rev-vdW-DF2 run on reaction NH3* → NH2* + H* on Ir(211) precovered with 1.6 hfac per nm², 1.82 nm² cell, hfac: hexafluoroacetylacetonate (remark: this method missed its lab check on clean surfaces' barriers) finished: energy barrier for the surface reaction from the adsorbed initial state = 1.15 eV, reverse activation barrier from the separately adsorbed products = 1.45 eV
RPBE//rev-vdW-DF2 run on reaction Al(CH3CH(CH2)CH3)(iPr-amd)* → Al(CH3CH(CH2)CH3)* + iPr-amd* on Al-terminated Ni2Al3(10-11), iPr-amd: N,N'-diisopropylacetamidinate finished: energy barrier for the surface reaction from the adsorbed initial state = 0.70 eV
RPBE//rev-vdW-DF2 run on CH3CCH3* → CH3CCH2* + H* on the Al-terminated NiAl(100) surface finished: energy barrier for the surface reaction from the adsorbed initial state = 1.07 eV
optB88-vdW//rev-vdW-DF2 run on the reaction CH3CH2OH* → CH2CH2OH* + H* on Mo(110) precovered with 10.7 CO per nm², 1.12 nm² cell (remark: the same calculation in rev-vdW-DF2 missed its lab check on clean surfaces' barriers; the barrier may be too high, as the path starts above the reactants' lowest state) finished: energy barrier for the surface reaction from the adsorbed initial state = 1.32 eV, reverse activation barrier from the separately adsorbed products = 0.97 eV, Ea,app (from the gas-phase reactant) = 0.85 eV, difference in gas-referenced transition-state energy between the covered and clean surfaces (covered − clean) = 1.10 eV
r2SCAN+rVV10//rev-vdW-DF2 run on loss of one I atom from adsorbed Hf(NH3)I to the Hf/N-terminated HfN(100) surface, leaving Hf(NH3)* and I* (remark: the same calculation in rev-vdW-DF2 missed its lab check; the top lies below the separated reactants or products) finished: energy barrier for the surface reaction from the adsorbed initial state = 0.31 eV
RPBE//rev-vdW-DF2 run on reaction Hf(N(CH3)2)2(Cp)* → Hf(N(CH3)2)(Cp)* + N(CH3)2* on Si-terminated HfSi(210) (axes b < c < a) finished: energy barrier for the surface reaction from the adsorbed initial state = 0.88 eV
RPBE//rev-vdW-DF2 run on Al(C2H5)3Cl* → Al(C2H5)3* + Cl* on Al/Cu-terminated η2-CuAl(001) (axes b < c < a) (remark: only an estimate, as no saddle converged) finished: energy barrier for the surface reaction from the adsorbed initial state = 0.89 eV
optB88-vdW//rev-vdW-DF2 run on reaction Cu(CH3C(O)CHC(CH2)O)(P(CH3)3)* → Cu(P(CH3)3)* + CH3C(O)CHC(CH2)O* on Al/Cu-terminated θ-CuAl2(101) (remark: the same calculation in rev-vdW-DF2 missed its lab check; the saddle has no imaginary mode on a rigid slab; DFT didn't follow the whole path; an earlier saddle may be higher) finished: energy barrier for the surface reaction from the adsorbed initial state = 0.39 eV
rev-vdW-DF2 run on Si2H6(ads) → SiH3SiH2(ads) + H(ads) on acetylacetonate-covered Rh(211) (1.7 ligands/nm²), 1.78 nm² cell, acac: acetylacetonate (remark: this method missed its lab check on clean surfaces' barriers; it may split as it lands; only an estimate, as no saddle converged) finished: energy barrier for the surface reaction from the adsorbed initial state = 1.84 eV
RPBE//rev-vdW-DF2 run on the reaction PH* → H* + P* on Si-terminated Mo5Si3(110) (remark: the barrier may be too low, as DFT didn't follow the whole path) finished: energy barrier for the surface reaction from the adsorbed initial state = 0.18 eV
optB88-vdW//rev-vdW-DF2 run on the reaction SiH3N(CH3)2* → N(CH3)2* + SiH3* on Ni-terminated δ-Ni2Si(100) (axes b < a < c) precovered with 22.9 Ni per nm², 1.05 nm² cell (remark: the same calculation in rev-vdW-DF2 missed its lab check on clean surfaces' barriers; a pose with a barely broken bond is lower; an adsorbed state may be short-lived; it may split as it lands) finished: energy barrier for the surface reaction from the adsorbed initial state = 1.24 eV
RPBE//rev-vdW-DF2 run on elementary step SiHCl3* → SiCl3* + H* on the Si termination of tetragonal MoSi2(112) at 19.4 nm⁻² Mo precoverage, slab cell with a surface area of 1.24 nm² (remark: an adsorbed state may be short-lived; it may split as it lands; the path may rise further; only an estimate, as no saddle converged; further bonds break past the saddle) finished: energy barrier for the surface reaction from the adsorbed initial state = 0.51 eV